r2SCAN meta-GGA gives a KHSeO$_{3}$(110) slab [P-1] (10.0 Å thick) an electron affinity χ of 2.0 eV.
optB88-vdW predicts that Ti3Ta2Nb2N7 [Cm] has a N(E) within ~0.4 eV of E$_{F}$ of 0.511 states/eV per atom.
r2SCAN meta-GGA gives a Cr$_{4}$N(010) slab [Fdd2] (6.9 Å thick) a surface energy of 2.8 J/m².
MS2 predicts that Cu$_{2}$Al$_{2}$Se$_{2}$TeS [P1] (remark: doubtful: it includes the strain energy of another functional's geometry) has an energy of mixing ΔE$_{mix}$ (reference states: CuAlSeTe and CuAlSeS, both in space group Cc) of 17.02 meV per atom.
BEEF-vdW predicts that the neutral point defect Vac$_{\mathrm{Zn}}$ in SrCa$_{2}$ZnN [P4/mmm] (30-atom simulation cell) has a N(E) within ~0.4 eV of E$_{F}$ of 0.697 states/eV per atom.
DFT (PBEsol) predicts that the point defect S$_{\mathrm{N}}$ (site 1 of 3) in Zr$_{7}$C$_{2}$N$_{5}$ [P-1] (1-in-10 replacement) has a N(E) within ~0.4 eV of E$_{F}$ of 0.302 states/eV per atom.
HSE06 hybrid DFT predicts that Au$_{3}$AgIn$_{5}$ [I-4m2] has a calculated band-gap energy of 0.0 eV.
r2SCAN+SOC predicts that a neutral Pt vacancy (9-fold site) in CaPt3P [Pm] (30-atom cell) has a N(E) within ~0.4 eV of E$_{F}$ of 0.426 states/eV per atom.